First-principles data

| Compound | Symmetry | System | Method | Remark | Result | lab value |
|---|---|---|---|---|---|---|
| SrTlO6I | P312, no. 149 | - | hybrid DFT (HSE06) | - | lattice parameter a 5.507 Å; unit-cell parameter c 5.238 Å; ρ 6.216 g/cc; mean nearest-neighbour distance 1.991 Å; minimum first-shell coordination distance d_min of I 1.874 Å; distance from I to its farthest first-shell neighbor 1.874 Å | - |
| C4H5BrN2O | P-1, no. 2 | pressure: 1 GPa | r²SCAN+D3(BJ) | - | lattice parameter a 6.167 Å; b 6.840 Å; unit-cell parameter c 7.035 Å; ρ 2.231 g/cc; mean nearest-neighbour distance 1.226 Å; minimum first-shell coordination distance d_min of H 1.008 Å | - |
| Ag3Au3In2 | C2, no. 5 | (001)-plane biaxial strain: +1% | DFT (r2SCAN) | - | lattice parameter a 6.053 Å; b 16.57 Å; unit-cell parameter c 5.895 Å; ρ 12.85 g/cc; mean nearest-neighbour distance 2.922 Å; minimum first-shell coordination distance d_min of In 2.917 Å | - |
| Mg8Cu5AuGe2 | C2/m, no. 12 | pressure: 2 GPa | DFT (r2SCAN) | - | lattice parameter a 14.94 Å; b 4.445 Å; unit-cell parameter c 7.721 Å; ρ 5.610 g/cc; mean nearest-neighbour distance 2.687 Å; minimum first-shell coordination distance d_min of Au 2.734 Å | - |
| Ge3Si4C3 | Cm, no. 8 | pressure: 12 GPa | DFT (r2SCAN) | doubtful: the k-mesh, or the interpolation on it, may be too coarse | lattice parameter a 18.70 Å; b 3.100 Å; unit-cell parameter c 4.617 Å; minimum first-shell coordination distance d_min of Ge 1.934 Å; distance from Ge to its farthest first-shell neighbor 2.413 Å | - |
| BiSbSeTe2 | C2 | at 1 GPa | DFT-PBEsol | - | lattice parameter a 10.63 Å; b 7.743 Å; unit-cell parameter c 7.439 Å; ρ 7.506 g/cc; mean nearest-neighbour distance 2.828 Å; minimum first-shell coordination distance d_min of Te 2.905 Å | - |
| HgGeTe | C2/m, no. 12 | pressure: 1.5 GPa | DFT-PBEsol | doubtful | lattice parameter a 18.88 Å; b 3.970 Å; unit-cell parameter c 4.357 Å; minimum first-shell coordination distance d_min of Hg 2.865 Å; distance from Hg to its farthest first-shell neighbor 3.329 Å; relative volume change -5.021 % | - |
| rock-salt ThN | - | - | DFT (r2SCAN) | - | lattice parameter a 5.169 Å; ρ 11.83 g/cc; mean nearest-neighbour distance 2.585 Å | a = 5.16 Å (NaCl type), density 11.909 g/cm³ (NaCl-type, 298 K, X-ray density) |